Relaxed structures from a DFT study of Nb on Ag's site at the intrinsic stacking fault on (111) in Ag (Fm-3m)

They can include metastable forms and reference structures, such as a clean host or a free molecule. Learned potentials proposed many of the starting structures, and made any amorphous part.

A guest at one site (Ag131Nb, net moment 2.1 μB), relaxed in r2SCAN:
132
Lattice="8.7081 -5.0276 0 0 10.0552 0 0 0 26.0866" pbc="T T T"
Ag 5.806 -3.353 2.361
Ag 1.451 -0.838 2.364
Ag 4.351 -0.836 2.36
Ag 7.258 -0.838 2.361
Ag 0 1.676 2.364
Ag 2.903 1.676 2.364
Ag 5.805 1.675 2.361
Ag 1.451 4.186 2.36
Ag 4.353 4.189 2.361
Ag 7.26 4.191 2.36
Ag 0 6.705 2.361
Ag 2.903 6.705 2.361
Ag 7.255 -4.19 4.733
Ag 5.802 -1.674 4.725
Ag 8.707 -1.674 4.733
Ag 1.451 0.838 4.729
Ag 4.356 0.838 4.733
Ag 7.257 0.838 4.732
Ag 2.904 3.353 4.733
Ag 5.809 3.354 4.725
Ag 1.451 5.862 4.725
Ag 4.354 5.866 4.732
Ag -0.001 8.378 4.733
Ag 2.904 8.378 4.733
Ag 4.351 -2.511 7.104
Ag 7.251 -2.511 7.094
Ag 2.904 -0.001 7.096
Ag 5.802 0.001 7.104
Ag 1.451 2.515 7.096
Ag 4.36 2.517 7.094
Ag 7.259 2.516 7.104
Ag 0.001 5.024 7.104
Ag 2.902 5.024 7.104
Ag 5.809 5.029 7.104
Ag 8.707 5.027 7.096
Ag 1.451 7.535 7.094
Ag 5.799 -3.345 9.469
Ag 8.705 -3.35 9.461
Ag 4.346 -0.833 9.478
Ag 7.247 -0.836 9.469
Ag 2.906 1.678 9.461
Ag 5.812 1.683 9.469
Ag 1.451 4.18 9.478
Ag 4.363 4.192 9.469
Ag 7.265 4.195 9.478
Ag 0.003 6.694 9.469
Ag 2.9 6.694 9.469
Ag 1.451 9.214 9.461
Ag 7.251 -4.179 11.847
Ag 5.795 -1.67 11.848
Ag 8.696 -1.676 11.847
Nb 1.451 0.838 11.844
Ag 4.36 0.848 11.847
Ag 7.257 0.838 11.847
Ag 2.915 3.352 11.847
Ag 5.816 3.358 11.848
Ag 1.451 5.854 11.848
Ag 4.354 5.866 11.847
Ag 0.006 8.369 11.847
Ag 2.897 8.369 11.847
Ag 8.707 -3.351 14.234
Ag 5.8 -3.346 14.229
Ag 4.346 -0.833 14.223
Ag 7.249 -0.836 14.229
Ag 2.904 1.677 14.234
Ag 5.811 1.681 14.229
Ag 1.451 4.18 14.223
Ag 4.361 4.192 14.229
Ag 7.265 4.194 14.223
Ag 0.002 6.696 14.229
Ag 2.901 6.696 14.229
Ag 1.451 9.216 14.234
Ag 7.253 -4.188 16.609
Ag 5.801 -1.674 16.594
Ag 8.704 -1.673 16.609
Ag 1.451 0.838 16.604
Ag 4.358 0.84 16.609
Ag 7.257 0.838 16.597
Ag 2.907 3.354 16.609
Ag 5.809 3.354 16.594
Ag 1.451 5.861 16.594
Ag 4.354 5.866 16.597
Ag 0 8.375 16.609
Ag 2.903 8.375 16.609
Ag 4.359 -2.515 18.972
Ag 7.255 -2.513 18.973
Ag 0 0 18.971
Ag 2.903 0 18.971
Ag 5.809 -0.003 18.972
Ag 1.451 2.514 18.971
Ag 4.356 2.515 18.973
Ag 7.252 2.512 18.972
Ag 0.001 5.032 18.972
Ag 2.902 5.032 18.972
Ag 5.802 5.024 18.972
Ag 1.451 7.54 18.973
Ag 1.451 -0.838 21.34
Ag 4.353 -0.837 21.338
Ag 7.26 -0.838 21.342
Ag 0 1.676 21.34
Ag 2.903 1.676 21.34
Ag 5.804 1.673 21.342
Ag 8.707 1.678 21.342
Ag 1.451 4.189 21.338
Ag 4.351 4.19 21.342
Ag 7.258 4.19 21.338
Ag 2.904 6.706 21.342
Ag 5.807 6.701 21.342
Ag 7.258 -4.191 23.711
Ag 2.903 -1.675 23.711
Ag 5.805 -1.676 23.707
Ag 1.451 0.838 23.704
Ag 4.353 0.837 23.711
Ag 7.257 0.838 23.712
Ag 0.001 3.351 23.711
Ag 2.901 3.351 23.711
Ag 5.805 3.352 23.707
Ag 1.451 5.866 23.707
Ag 4.354 5.866 23.712
Ag 0 8.381 23.711
Ag 4.355 -2.513 26.079
Ag 7.257 -2.514 26.078
Ag 0.003 0.002 26.078
Ag 2.9 0.002 26.078
Ag 5.805 -0.001 26.079
Ag 1.451 2.511 26.078
Ag 4.354 2.514 26.078
Ag 7.256 2.515 26.079
Ag 0.001 5.028 26.079
Ag 2.901 5.028 26.079
Ag 5.806 5.026 26.079
Ag 1.451 7.542 26.078

A guest at one site (Ag131Nb, net moment 2 μB), relaxed in r2SCAN:
132
Lattice="8.7081 -5.0276 0 0 10.0552 0 0 0 26.0866" pbc="T T T"
Ag 5.805 -3.352 2.36
Ag 8.707 -3.352 2.365
Ag 4.355 -0.839 2.365
Ag 7.253 -0.836 2.355
Ag 2.903 1.676 2.363
Ag 5.807 1.676 2.365
Ag 1.451 4.191 2.365
Ag 4.355 4.191 2.365
Ag 7.26 4.192 2.355
Ag 0 6.703 2.36
Ag 2.903 6.7 2.355
Ag 1.451 9.216 2.365
Ag 7.258 -4.189 4.732
Ag 5.804 -1.675 4.732
Ag 8.703 -1.673 4.726
Ag 1.451 0.837 4.73
Ag 4.355 0.837 4.73
Ag 7.255 0.839 4.732
Ag 2.903 3.353 4.73
Ag 5.81 3.355 4.726
Ag 1.452 5.864 4.732
Ag 4.354 5.864 4.732
Ag 0.002 8.38 4.732
Ag 2.903 8.374 4.726
Ag 7.252 -2.51 7.1
Ag 0.003 0.002 7.104
Ag 2.903 -0.004 7.098
Ag 5.803 0.002 7.104
Ag 8.703 0.002 7.1
Ag 1.448 2.516 7.098
Ag 4.357 2.516 7.098
Ag 7.261 2.517 7.1
Ag 2.903 5.024 7.104
Ag 5.811 5.03 7.1
Ag 1.452 7.536 7.1
Ag 4.353 7.536 7.1
Ag 5.805 -3.352 9.472
Ag 8.704 -3.351 9.472
Ag 4.356 -0.842 9.472
Ag 7.257 -0.838 9.473
Nb 2.903 1.676 9.472
Ag 5.809 1.676 9.472
Ag 1.449 4.193 9.472
Ag 4.356 4.193 9.472
Ag 7.257 4.19 9.473
Ag 0 6.703 9.472
Ag 2.903 6.703 9.473
Ag 1.45 9.214 9.472
Ag 2.903 -1.673 11.848
Ag 5.809 -1.678 11.848
Ag 7.26 0.836 11.848
Ag 8.705 3.35 11.848
Ag 0.002 3.35 11.848
Ag 5.803 3.35 11.848
Ag 1.452 5.87 11.848
Ag 4.354 5.87 11.848
Ag 7.253 5.863 11.848
Ag 1.449 0.837 11.851
Ag 4.356 0.837 11.851
Ag 2.903 3.354 11.851
Ag 5.805 -3.352 14.223
Ag 8.705 -3.352 14.234
Ag 4.356 -0.841 14.234
Ag 7.256 -0.838 14.22
Ag 2.903 1.676 14.225
Ag 5.809 1.675 14.234
Ag 1.45 4.193 14.234
Ag 4.355 4.193 14.234
Ag 7.257 4.19 14.22
Ag 0 6.703 14.223
Ag 2.903 6.703 14.22
Ag 1.449 9.215 14.234
Ag 5.809 -1.678 16.603
Ag 8.704 -1.674 16.6
Ag 1.452 0.838 16.599
Ag 4.353 0.838 16.599
Ag 7.26 0.836 16.603
Ag 8.704 3.35 16.603
Ag 2.903 3.351 16.599
Ag 5.809 3.354 16.6
Ag 1.452 5.87 16.603
Ag 4.354 5.87 16.603
Ag 7.253 5.863 16.603
Ag 2.903 8.375 16.6
Ag 4.355 -2.511 18.973
Ag 7.258 -2.516 18.973
Ag 0.001 0 18.967
Ag 2.903 -0.001 18.966
Ag 5.805 0 18.967
Ag 1.451 2.514 18.966
Ag 4.354 2.514 18.966
Ag 7.255 2.512 18.973
Ag 0.003 5.027 18.973
Ag 2.903 5.027 18.967
Ag 5.803 5.027 18.973
Ag 1.45 7.544 18.973
Ag 5.805 -3.352 21.343
Ag 1.451 -0.836 21.341
Ag 4.354 -0.836 21.341
Ag 7.256 -0.838 21.337
Ag 0.002 1.675 21.341
Ag 2.903 1.676 21.333
Ag 5.804 1.675 21.341
Ag 1.453 4.189 21.341
Ag 4.352 4.189 21.341
Ag 7.257 4.19 21.337
Ag 0 6.703 21.343
Ag 2.903 6.703 21.337
Ag 2.903 -1.675 23.708
Ag 5.806 -1.675 23.71
Ag 1.455 0.84 23.709
Ag 4.351 0.84 23.709
Ag 7.256 0.836 23.71
Ag 2.903 3.348 23.709
Ag 0.001 3.351 23.708
Ag 5.805 3.351 23.708
Ag 8.707 3.353 23.71
Ag 1.453 5.866 23.71
Ag 4.352 5.866 23.71
Ag 7.257 5.864 23.71
Ag 4.354 -2.512 26.078
Ag 7.258 -2.515 26.078
Ag 0.003 0.002 26.077
Ag 2.903 0 26.083
Ag 5.802 0.002 26.077
Ag 1.451 2.514 26.083
Ag 4.354 2.514 26.083
Ag 7.255 2.513 26.078
Ag 0.002 5.027 26.078
Ag 2.903 5.024 26.077
Ag 5.804 5.027 26.078
Ag 1.451 7.543 26.078

A guest at one site (Ag131Nb, net moment 2 μB), relaxed in r2SCAN:
132
Lattice="8.7081 -5.0276 0 0 10.0552 0 0 0 26.0866" pbc="T T T"
Ag 5.8 -3.349 2.357
Ag 1.452 -0.838 2.36
Ag 4.352 -0.837 2.362
Ag 7.257 -0.84 2.362
Ag 0 1.677 2.36
Ag 2.908 1.679 2.357
Ag 5.807 1.677 2.362
Ag 1.451 4.188 2.362
Ag 4.356 4.19 2.362
Ag 7.256 4.189 2.36
Ag 0 6.698 2.357
Ag 2.901 6.705 2.362
Ag 7.253 -4.188 4.728
Ag 2.9 -1.674 4.734
Ag 5.8 -1.673 4.73
Ag 1.455 0.84 4.728
Ag 4.359 0.841 4.73
Ag 7.257 0.832 4.73
Ag 0 3.348 4.734
Ag 2.908 3.354 4.73
Ag 5.808 3.353 4.734
Ag 1.451 5.86 4.73
Ag 4.349 5.869 4.73
Ag 0 8.375 4.728
Ag 4.354 -2.514 7.103
Ag 7.254 -2.51 7.103
Nb 0 0 7.102
Ag 2.907 0 7.103
Ag 5.805 0 7.103
Ag 1.454 2.518 7.103
Ag 4.354 2.514 7.103
Ag 7.255 2.51 7.103
Ag 0 5.028 7.103
Ag 2.903 5.028 7.103
Ag 5.801 5.028 7.103
Ag 1.453 7.538 7.103
Ag 5.809 -3.354 9.472
Ag 1.455 -0.84 9.477
Ag 4.359 -0.841 9.475
Ag 7.257 -0.832 9.475
Ag 0 1.68 9.477
Ag 2.9 1.674 9.472
Ag 5.8 1.673 9.475
Ag 1.451 4.196 9.475
Ag 4.349 4.186 9.475
Ag 7.253 4.188 9.477
Ag 0 6.707 9.472
Ag 2.908 6.701 9.475
Ag 7.257 -4.19 11.85
Ag 5.807 -1.677 11.847
Ag 1.451 0.838 11.85
Ag 4.352 0.837 11.847
Ag 7.257 0.84 11.847
Ag 2.901 3.351 11.847
Ag 1.451 5.868 11.847
Ag 4.356 5.865 11.847
Ag 0 8.379 11.85
Ag 2.907 -1.678 11.852
Ag 5.801 3.349 11.852
Ag 0 3.357 11.852
Ag 5.802 -3.35 14.227
Ag 1.451 -0.838 14.224
Ag 4.357 -0.838 14.228
Ag 7.256 -0.835 14.228
Ag 0 1.676 14.224
Ag 2.906 1.678 14.227
Ag 5.804 1.674 14.228
Ag 1.452 4.192 14.228
Ag 4.351 4.189 14.228
Ag 7.257 4.19 14.224
Ag 0 6.7 14.227
Ag 2.904 6.701 14.228
Ag 7.256 -4.189 16.596
Ag 2.902 -1.675 16.597
Ag 5.808 -1.676 16.603
Ag 1.452 0.838 16.596
Ag 4.353 0.836 16.603
Ag 7.255 0.84 16.603
Ag 0 3.351 16.597
Ag 2.9 3.352 16.603
Ag 5.806 3.352 16.597
Ag 1.453 5.868 16.603
Ag 4.355 5.863 16.603
Ag 0 8.379 16.596
Ag 4.354 -2.514 18.967
Ag 7.258 -2.515 18.971
Ag 0 0 18.962
Ag 2.901 -0.001 18.971
Ag 5.805 0 18.973
Ag 1.45 2.513 18.971
Ag 4.354 2.514 18.967
Ag 7.257 2.516 18.971
Ag 0 5.027 18.967
Ag 2.903 5.028 18.973
Ag 5.807 5.026 18.971
Ag 1.452 7.543 18.971
Ag 5.806 -3.352 21.338
Ag 1.448 -0.836 21.339
Ag 4.353 -0.84 21.34
Ag 7.258 -0.838 21.34
Ag 0 1.672 21.339
Ag 2.902 1.675 21.338
Ag 5.804 1.677 21.34
Ag 1.45 4.19 21.34
Ag 4.355 4.188 21.34
Ag 7.26 4.192 21.339
Ag 0 6.704 21.338
Ag 2.904 6.705 21.34
Ag 7.257 -4.19 23.713
Ag 2.9 -1.674 23.707
Ag 5.807 -1.676 23.708
Ag 1.452 0.838 23.713
Ag 4.353 0.837 23.708
Ag 7.256 0.84 23.708
Ag 0 3.348 23.707
Ag 2.901 3.351 23.708
Ag 5.808 3.354 23.707
Ag 1.452 5.867 23.708
Ag 4.355 5.864 23.708
Ag 0 8.379 23.713
Ag 4.351 -2.512 26.071
Ag 7.256 -2.513 26.081
Ag 0 0 26.079
Ag 2.904 0 26.081
Ag 5.805 0 26.076
Ag 1.452 2.515 26.081
Ag 4.357 2.516 26.071
Ag 7.256 2.512 26.081
Ag 0 5.024 26.071
Ag 2.903 5.028 26.076
Ag 5.804 5.028 26.081
Ag 1.452 7.54 26.081

A guest at one site (Ag131Nb, net moment 2 μB), relaxed in r2SCAN:
132
Lattice="8.7081 -5.0276 0 0 10.0552 0 0 0 26.0866" pbc="T T T"
Ag 5.805 -3.352 2.363
Ag 8.704 -3.352 2.363
Ag 4.356 -0.842 2.363
Ag 7.257 -0.838 2.363
Nb 2.903 1.676 2.363
Ag 5.81 1.676 2.363
Ag 1.449 4.193 2.363
Ag 4.356 4.193 2.363
Ag 7.257 4.19 2.363
Ag 0 6.703 2.363
Ag 2.903 6.703 2.363
Ag 1.449 9.214 2.363
Ag 2.903 -1.673 4.732
Ag 5.811 -1.678 4.735
Ag 1.448 0.836 4.737
Ag 4.357 0.836 4.737
Ag 7.261 0.835 4.735
Ag 8.703 3.349 4.735
Ag 0.003 3.35 4.732
Ag 2.903 3.355 4.737
Ag 5.803 3.35 4.732
Ag 1.452 5.871 4.735
Ag 4.354 5.871 4.735
Ag 7.252 5.862 4.735
Ag 4.354 -2.512 7.103
Ag 7.258 -2.515 7.103
Ag 2.903 -0.001 7.105
Ag 5.81 -0.003 7.109
Ag 1.451 2.514 7.105
Ag 4.355 2.514 7.105
Ag 7.255 2.513 7.103
Ag 0.001 5.027 7.103
Ag 2.903 5.033 7.109
Ag 5.804 5.027 7.103
Ag 8.703 5.025 7.109
Ag 1.451 7.543 7.103
Ag 5.805 -3.352 9.476
Ag 8.707 -3.352 9.47
Ag 4.355 -0.839 9.47
Ag 7.26 -0.84 9.48
Ag 2.903 1.676 9.472
Ag 5.807 1.676 9.47
Ag 1.451 4.191 9.47
Ag 4.355 4.191 9.47
Ag 7.254 4.188 9.48
Ag 0 6.703 9.476
Ag 2.903 6.707 9.48
Ag 1.45 9.216 9.47
Ag 7.258 -4.188 11.848
Ag 2.903 -1.672 11.848
Ag 5.804 -1.676 11.848
Ag 1.451 0.838 11.843
Ag 4.354 0.838 11.843
Ag 7.256 0.839 11.848
Ag 0.003 3.35 11.848
Ag 5.802 3.35 11.848
Ag 2.903 3.352 11.843
Ag 1.451 5.864 11.848
Ag 4.355 5.864 11.848
Ag 0.002 8.38 11.848
Ag 5.805 -3.352 14.228
Ag 1.451 -0.836 14.227
Ag 4.355 -0.836 14.227
Ag 7.258 -0.838 14.223
Ag 0.001 1.674 14.227
Ag 2.903 1.676 14.219
Ag 5.804 1.674 14.227
Ag 1.453 4.189 14.227
Ag 4.352 4.189 14.227
Ag 7.256 4.189 14.223
Ag 0 6.703 14.228
Ag 2.903 6.704 14.223
Ag 2.903 -1.675 16.598
Ag 5.807 -1.675 16.599
Ag 1.455 0.84 16.599
Ag 4.351 0.84 16.599
Ag 7.256 0.836 16.599
Ag 2.903 3.348 16.599
Ag 0.001 3.351 16.598
Ag 5.804 3.351 16.598
Ag 8.707 3.353 16.599
Ag 1.453 5.866 16.599
Ag 4.352 5.866 16.599
Ag 7.257 5.864 16.599
Ag 4.354 -2.512 18.968
Ag 7.258 -2.515 18.968
Ag 0.003 0.002 18.967
Ag 2.903 0 18.973
Ag 5.802 0.002 18.967
Ag 1.451 2.514 18.973
Ag 4.354 2.514 18.973
Ag 7.255 2.513 18.968
Ag 0.002 5.027 18.968
Ag 2.903 5.024 18.967
Ag 5.804 5.027 18.968
Ag 1.451 7.543 18.968
Ag 5.805 -3.352 21.336
Ag 8.707 -3.352 21.342
Ag 4.355 -0.839 21.342
Ag 7.254 -0.836 21.331
Ag 2.903 1.676 21.34
Ag 5.807 1.676 21.342
Ag 1.451 4.191 21.342
Ag 4.355 4.191 21.342
Ag 7.26 4.192 21.331
Ag 0 6.703 21.336
Ag 2.903 6.7 21.331
Ag 1.451 9.216 21.342
Ag 7.258 -4.189 23.709
Ag 5.804 -1.675 23.709
Ag 8.703 -1.673 23.703
Ag 1.451 0.837 23.707
Ag 4.355 0.837 23.707
Ag 7.255 0.839 23.709
Ag 2.903 3.353 23.707
Ag 5.81 3.355 23.703
Ag 1.451 5.864 23.709
Ag 4.354 5.864 23.709
Ag 0.001 8.38 23.709
Ag 2.903 8.374 23.703
Ag 7.252 -2.511 26.077
Ag 0.003 0.002 26.08
Ag 2.903 -0.004 26.075
Ag 5.803 0.002 26.08
Ag 8.703 0.002 26.077
Ag 1.448 2.516 26.075
Ag 4.357 2.516 26.075
Ag 7.261 2.517 26.077
Ag 2.903 5.024 26.08
Ag 5.811 5.03 26.077
Ag 1.452 7.536 26.077
Ag 4.354 7.536 26.077

A guest at one site (Ag131Nb, net moment 2 μB), relaxed in r2SCAN:
132
Lattice="8.7081 -5.0276 0 0 10.0552 0 0 0 26.0866" pbc="T T T"
Ag 5.808 -3.353 2.362
Ag 1.455 -0.84 2.367
Ag 4.359 -0.841 2.365
Ag 7.257 -0.832 2.365
Ag 0 1.68 2.367
Ag 2.9 1.674 2.362
Ag 5.8 1.673 2.365
Ag 1.451 4.195 2.365
Ag 4.349 4.186 2.365
Ag 7.254 4.188 2.367
Ag 0 6.707 2.362
Ag 2.908 6.701 2.365
Ag 7.256 -4.189 4.735
Ag 2.908 -1.679 4.739
Ag 5.807 -1.677 4.733
Ag 1.452 0.838 4.735
Ag 4.352 0.837 4.733
Ag 7.257 0.84 4.733
Ag 5.8 3.349 4.739
Ag 0 3.357 4.739
Ag 2.901 3.351 4.733
Ag 1.451 5.867 4.733
Ag 4.356 5.865 4.733
Ag 0 8.378 4.735
Ag 4.357 -2.516 7.111
Ag 7.256 -2.513 7.1
Ag 0 0 7.102
Ag 2.904 0 7.1
Ag 5.805 0 7.106
Ag 1.452 2.515 7.1
Ag 4.351 2.512 7.111
Ag 7.256 2.513 7.1
Ag 0 5.031 7.111
Ag 2.903 5.028 7.106
Ag 5.804 5.028 7.1
Ag 1.452 7.54 7.1
Ag 5.808 -3.353 9.475
Ag 1.451 -0.838 9.469
Ag 4.353 -0.837 9.474
Ag 7.256 -0.84 9.474
Ag 0 1.676 9.469
Ag 2.9 1.674 9.475
Ag 5.807 1.676 9.474
Ag 1.452 4.188 9.474
Ag 4.355 4.191 9.474
Ag 7.257 4.19 9.469
Ag 0 6.707 9.475
Ag 2.901 6.704 9.474
Ag 7.259 -4.191 11.847
Ag 2.902 -1.675 11.847
Ag 5.804 -1.677 11.847
Ag 1.449 0.836 11.847
Ag 4.354 0.839 11.847
Ag 7.258 0.838 11.847
Ag 0 3.351 11.847
Ag 2.904 3.351 11.847
Ag 5.806 3.352 11.847
Ag 1.45 5.865 11.847
Ag 4.354 5.867 11.847
Ag 0 8.382 11.847
Ag 5.806 -3.352 14.225
Ag 1.449 -0.836 14.225
Ag 4.354 -0.839 14.225
Ag 7.258 -0.838 14.225
Ag 0 1.673 14.225
Ag 2.902 1.675 14.225
Ag 5.804 1.677 14.225
Ag 1.45 4.19 14.225
Ag 4.354 4.188 14.225
Ag 7.259 4.191 14.225
Ag 0 6.705 14.225
Ag 2.904 6.704 14.225
Ag 7.257 -4.19 16.603
Ag 2.9 -1.674 16.597
Ag 5.807 -1.676 16.598
Ag 1.451 0.838 16.603
Ag 4.353 0.837 16.598
Ag 7.256 0.84 16.598
Ag 0 3.348 16.597
Ag 2.901 3.351 16.598
Ag 5.808 3.353 16.597
Ag 1.452 5.867 16.598
Ag 4.355 5.864 16.598
Ag 0 8.379 16.603
Ag 4.351 -2.512 18.961
Ag 7.256 -2.513 18.971
Ag 0 0 18.97
Ag 2.904 0 18.971
Ag 5.805 0 18.966
Ag 1.452 2.515 18.971
Ag 4.357 2.516 18.961
Ag 7.256 2.513 18.971
Ag 0 5.024 18.961
Ag 2.903 5.028 18.966
Ag 5.804 5.028 18.971
Ag 1.452 7.54 18.971
Ag 5.8 -3.349 21.333
Ag 1.452 -0.838 21.337
Ag 4.352 -0.837 21.339
Ag 7.257 -0.84 21.339
Ag 0 1.677 21.337
Ag 2.908 1.679 21.333
Ag 5.807 1.677 21.339
Ag 1.451 4.188 21.339
Ag 4.356 4.19 21.339
Ag 7.256 4.189 21.337
Ag 0 6.698 21.333
Ag 2.901 6.705 21.339
Ag 7.254 -4.188 23.705
Ag 2.9 -1.674 23.71
Ag 5.8 -1.673 23.707
Ag 1.455 0.84 23.705
Ag 4.359 0.841 23.707
Ag 7.257 0.832 23.707
Ag 0 3.349 23.71
Ag 2.908 3.354 23.707
Ag 5.808 3.353 23.71
Ag 1.451 5.86 23.707
Ag 4.349 5.869 23.707
Ag 0 8.376 23.705
Ag 4.354 -2.514 26.079
Ag 7.255 -2.51 26.079
Nb 0 0 26.079
Ag 2.907 0 26.079
Ag 5.805 0 26.079
Ag 1.453 2.517 26.079
Ag 4.354 2.514 26.079
Ag 7.255 2.51 26.079
Ag 0 5.028 26.079
Ag 2.903 5.028 26.079
Ag 5.801 5.028 26.079
Ag 1.453 7.538 26.079
